{"compound": "bond scission in adsorbed C2H6 to give 2 CH3* on the Al/Co-terminated surface of CoAl(110)", "method": "r2SCAN+rVV10//rev-vdW-DF2", "remark": "the same calculation in rev-vdW-DF2 missed its lab check; only an estimate, as no saddle converged; the slab's lower magnetic state isn't used", "transition-state energy relative to the adsorbed reactant [eV]": 2.37, "transition-state level on the energy profile, with the gas-phase reactant as zero [eV]": 2.12}
{"compound": "reaction Ru(hfac)2(CO)2* + H* → Ru(hfac)(CO)2* + Hhfac* on Ru(0001)", "system": "Hhfac: hexafluoroacetylacetone (enol), hfac: hexafluoroacetylacetonate", "method": "harmonic transition-state theory on rev-vdW-DF2", "remark": "this method missed its lab check on barriers; only an estimate, as no saddle converged", "log10 of the forward rate coefficient in s⁻¹ per surface site at 200 °C, for unit coverages of the reactants": -3.5, "log10 of the forward rate coefficient in s⁻¹ per surface site at 300 °C, for unit coverages of the reactants": -0.1, "log10 of the forward rate coefficient in s⁻¹ per surface site at 400 °C, for unit coverages of the reactants": 2.3, "log10(k_rev/s⁻¹) at 300 °C, per site at unit coverages": -10.9}